Computed values

O vacancy near the interface of amorphous HfO₂ on single-layer WSe₂, layer: amorphous HfO₂, distance from interface 2: 6.3 Å, bonded atoms: 3 Hf by HSE06+D3(BJ) (remark: one site in one model; one charge is only metastable; the defect moves or rebonds away from this site; not converged with the cell's size; a lower structure may be missing; this method missed its lab check) => transition level above valence band of monolayer WSe2 (+2/+1) 4.01 eV, transition level below conduction band of monolayer WSe2 (+2/+1) -2.26 eV, transition level above valence band of amorphous HfO2 (+2/+1) 6.32 eV, transition level below conduction band of amorphous HfO2 (+2/+1) -0.77 eV